Sc2Rh5AgB2 [P4/mbm] / r2SCAN / plasma frequency: 3.55 eV / rms Fermi velocity: 3.72 ×10⁵ m/s / resistivity times mean free path: 15.4 ×10⁻¹⁶ Ω m² / lowest plasma frequency: 2.31 eV / highest plasma frequency: 5.22 eV / resistivity times mean free path along best axis: 6.91 ×10⁻¹⁶ Ω m²
La2InGa4Al3 [P-4m2, No. 115] / r2SCAN / plasma frequency: 4.06 eV / rms Fermi velocity: 6.05 ×10⁵ m/s / resistivity times mean free path: 20.2 ×10⁻¹⁶ Ω m² / lowest plasma frequency: 2.83 eV / highest plasma frequency: 4.56 eV / resistivity times mean free path along best axis: 16.7 ×10⁻¹⁶ Ω m²
W2Fe3Co [P63/mmc, No. 194] / r2SCAN / plasma frequency: 2.50 eV / rms Fermi velocity: 2.07 ×10⁵ m/s / resistivity times mean free path: 17.9 ×10⁻¹⁶ Ω m² / lowest plasma frequency: 2.36 eV / highest plasma frequency: 2.77 eV / resistivity times mean free path along best axis: 15.2 ×10⁻¹⁶ Ω m²
CuAlAsO [P4/nmm, No. 129] / r2SCAN / plasma frequency: 5.10 eV / rms Fermi velocity: 8.47 ×10⁵ m/s / resistivity times mean free path: 17.0 ×10⁻¹⁶ Ω m² / lowest plasma frequency: 1.06 eV / highest plasma frequency: 6.21 eV / resistivity times mean free path along best axis: 11.6 ×10⁻¹⁶ Ω m²
Sr3Rh6As5 [Pmmn] / r2SCAN / plasma frequency: 2.42 eV / rms Fermi velocity: 3.27 ×10⁵ m/s / resistivity times mean free path: 30.1 ×10⁻¹⁶ Ω m² / lowest plasma frequency: 1.03 eV / highest plasma frequency: 3.17 eV / resistivity times mean free path along best axis: 18.6 ×10⁻¹⁶ Ω m²
AgIn4 [I4/m] / r2SCAN / plasma frequency: 8.79 eV / rms Fermi velocity: 13.0 ×10⁵ m/s / resistivity times mean free path: 8.62 ×10⁻¹⁶ Ω m² / lowest plasma frequency: 8.56 eV / highest plasma frequency: 9.23 eV / resistivity times mean free path along best axis: 7.90 ×10⁻¹⁶ Ω m²
RuPdGaAl [Pmmm] / r2SCAN / plasma frequency: 5.05 eV / rms Fermi velocity: 6.91 ×10⁵ m/s / resistivity times mean free path: 16.4 ×10⁻¹⁶ Ω m² / lowest plasma frequency: 4.89 eV / highest plasma frequency: 5.23 eV / resistivity times mean free path along best axis: 15.5 ×10⁻¹⁶ Ω m²
Ag3Au5 [P-1] / r2SCAN / plasma frequency: 6.82 eV / rms Fermi velocity: 11.0 ×10⁵ m/s / resistivity times mean free path: 12.2 ×10⁻¹⁶ Ω m² / lowest plasma frequency: 6.37 eV / highest plasma frequency: 7.25 eV / resistivity times mean free path along best axis: 11.0 ×10⁻¹⁶ Ω m²
NbFePt3 [C2/c] / r2SCAN / plasma frequency: 3.76 eV / rms Fermi velocity: 3.81 ×10⁵ m/s / resistivity times mean free path: 15.0 ×10⁻¹⁶ Ω m² / lowest plasma frequency: 2.80 eV / highest plasma frequency: 4.31 eV / resistivity times mean free path along best axis: 12.6 ×10⁻¹⁶ Ω m²
Co2WGa [P4/mmm, No. 123] / r2SCAN / plasma frequency: 4.58 eV / rms Fermi velocity: 5.82 ×10⁵ m/s / resistivity times mean free path: 14.5 ×10⁻¹⁶ Ω m² / lowest plasma frequency: 3.94 eV / highest plasma frequency: 4.87 eV / resistivity times mean free path along best axis: 13.3 ×10⁻¹⁶ Ω m²
Mg3Ni2 [R-3, No. 148] / r2SCAN / plasma frequency: 3.94 eV / rms Fermi velocity: 4.34 ×10⁵ m/s / resistivity times mean free path: 14.9 ×10⁻¹⁶ Ω m² / lowest plasma frequency: 3.70 eV / highest plasma frequency: 4.37 eV / resistivity times mean free path along best axis: 12.5 ×10⁻¹⁶ Ω m²
Ni4Cu3Zn2 [C2/m, No. 12] / r2SCAN / plasma frequency: 5.17 eV / rms Fermi velocity: 4.83 ×10⁵ m/s / resistivity times mean free path: 10.0 ×10⁻¹⁶ Ω m² / lowest plasma frequency: 4.69 eV / highest plasma frequency: 5.99 eV / resistivity times mean free path along best axis: 7.98 ×10⁻¹⁶ Ω m²
Y4PtSe3 [Cmmm] / r2SCAN / plasma frequency: 2.65 eV / rms Fermi velocity: 3.63 ×10⁵ m/s / resistivity times mean free path: 27.4 ×10⁻¹⁶ Ω m² / lowest plasma frequency: 2.41 eV / highest plasma frequency: 3.05 eV / resistivity times mean free path along best axis: 21.2 ×10⁻¹⁶ Ω m²
Hf4Pd7Ga6 [Im-3m, No. 229] / r2SCAN / plasma frequency: 2.62 eV / rms Fermi velocity: 3.08 ×10⁵ m/s / resistivity times mean free path: 22.9 ×10⁻¹⁶ Ω m²
Ba3LaIn4 [P4/mmm, No. 123] / r2SCAN / plasma frequency: 2.13 eV / rms Fermi velocity: 3.86 ×10⁵ m/s / resistivity times mean free path: 45.4 ×10⁻¹⁶ Ω m² / lowest plasma frequency: 1.93 eV / highest plasma frequency: 2.22 eV / resistivity times mean free path along best axis: 40.2 ×10⁻¹⁶ Ω m²
TiPdPt4 [Cmmm, No. 65] / r2SCAN / plasma frequency: 4.59 eV / rms Fermi velocity: 4.15 ×10⁵ m/s / resistivity times mean free path: 11.0 ×10⁻¹⁶ Ω m² / lowest plasma frequency: 3.57 eV / highest plasma frequency: 5.10 eV / resistivity times mean free path along best axis: 9.30 ×10⁻¹⁶ Ω m²